Q: What does r²SCAN+rVV10 give for the (0001) facet of trigonal Tl6TeS2 (space group P31m, no. 157)?
A: The E_surf is 0.2 J/m2.